Calculated properties

| Compound | Space group | Method | Volume [Å3/atom] |
|---|---|---|---|
| GaNi6Nb | P4/mmm | PBEsol | 11.4 |
| Ru2Ni2SrBaGe4 | C222 | HSE06 | 19.6 |
| RbKHgTe | F-43m | PET-OMat-S (machine-learned potential) | 39.5 |
| Mg2SnSiO6 | R3 | rigid-ion Morse (force field) | 10.3 |